Calculated properties

PtAu (Cmmm) | r²SCAN | density of states within about 0.2 eV of the Fermi level: 0.532 states/eV per atom | mean Fermi velocity: 7.399 10⁵ m/s